[PBEsol] tetragonal Cd2SiO4 (I4/mmm): polycrystalline shear modulus in the Voigt-Reuss-Hill approximation = 74.35 GPa, Hill-averaged Young's modulus = 197.9 GPa, elastic stiffness coefficient c11 = 283.9 GPa, elastic stiffness coefficient c12 = 143.7 GPa, elastic stiffness coefficient c13 = 157.7 GPa
[vdW-DF2] monoclinic ZnN6 (C2): strong-absorption onset (α = 10 μm⁻¹) = 3.852 eV, power reflection coefficient at 589 nm = 13.13 %, n(589 nm) = 2.137, imaginary part of the refractive index at 589 nm = 0.000, n(193 nm) = 0.681, imaginary part of the refractive index at 193 nm = 1.695
[r²SCAN] orthorhombic ScAlGe (Cmcm): density of electronic states g(E) within roughly 0.2 eV on either side of the Fermi level = 0.284 states/eV per atom
[r²SCAN] orthorhombic Cu3ZnAl2 (Immm): density of electronic states g(E) within roughly 0.4 eV on either side of the Fermi level = 0.167 states/eV per atom, energy relative to the Imma ordering = 0.879 meV per atom
[HSE06] monoclinic Li2ZnSiS2Te2 (C2): volume per atom = 23.4 A^3/atom
[PET-OMat-S (machine-learned potential)] hexagonal Pd5AuSn3 (P6_3/mcm), under 2.5 GPa pressure: volume per atom = 17.3 A^3/atom
[PBEsol] orthorhombic HfCoGe (Pnma), +1.2% biaxial strain parallel to (001): volume per atom = 14.9 A^3/atom
[r²SCAN] orthorhombic SnSi2O6 (C222), (001) in-plane biaxial strain of +2.4%, no out-of-plane cell relaxation: CBM effective mass = 0.61 m0